First-principles data

## AlB2-type hafnium diboride (space group P6/mmm), Pd-on-Hf substitution (PdHf), 1 in 8
DFT-PBEsol results
energy of substitution: 4.8 eV

## Al6Cu (space group I4/mmm), Ag-on-Cu substitution (AgCu), 1 in 5
DFT-r2SCAN results
energy of substitution: 0.6 eV

## Ga4NP2As (space group Cm), Si substituting for N, 1 in 4
DFT-PBEsol results
energy of substitution: 1.0 eV

## ordered Mg0.5Hg0.5SiP2 (space group I-4), In-on-Mg substitution (InMg), 1 in 8
r2SCAN+D3(BJ) results
remark: doubtful
energy of substitution: 1.9 eV

## Co6TiP4 (space group P-6m2), Cl-on-P substitution (ClP) (6-fold site), 1 in 12
vdW-DF-cx results
remark: doubtful: it includes the strain energy of another functional's geometry
energy of substitution: 2.7 eV

## AuCuIn2Te4 (space group I-42m), Pb substituting for Au, 1 in 5
WC results
remark: doubtful: it includes the strain energy of another functional's geometry
energy of substitution: 0.5 eV

## cubic Laves phase Co2Nb, Ag-on-Co substitution (AgCo), 1 in 16
PET-OMat-S (machine-learned potential) results
energy of substitution: 1.7 eV

## Al9Y2Sr (space group R-3m), K-on-Sr substitution (KSr), 1 in 4
SevenNet-0 (machine-learned potential) results
energy of substitution: 1.4 eV

## ZrTaC2 (space group R-3m), V substituting for Zr, 1 in 8
PET-OMat-S (machine-learned potential) results
energy of substitution: 1.7 eV

## MoW5N6 (space group P3m1), Nb-on-W substitution (NbW) (site 5 of 5), 1 in 20
DFT-HSE06 results
energy of substitution: -1.3 eV

## Sn3GaZr5 (space group P63/mcm), Hf-on-Zr substitution (HfZr) (8-fold site), 1 in 20
DFT-r2SCAN results
energy of substitution: 0.3 eV

## GaS (gallium(II) sulfide) (space group R-3m), Cu-on-Ga substitution (CuGa), 1 in 14
r2SCAN+D3(BJ) results
energy of substitution: 1.7 eV

## Ir4Zr3 (space group R-3), Au-on-Ir substitution (AuIr) (14-fold site), 1 in 16
DFT-HSE06 results
remark: doubtful: it includes the strain energy of another functional's geometry
energy of substitution: 0.1 eV

## MgScRhZn (space group F-43m), Pt substituting for Rh, 1 in 8
DFT-HSE06 results
energy of substitution: -0.9 eV

## RuSi4P4 (space group P1), Al-on-Si substitution (AlSi) (site 2 of 4), 1 in 16
PET-OMat-S+D3(BJ) (machine-learned potential) results
energy of substitution: 0.2 eV

## ordered Si3.5Ge2.5C (space group C2), Ga-on-Si substitution (GaSi) (site 4 of 4), 1 in 21
DFT-PBEsol results
energy of substitution: 0.5 eV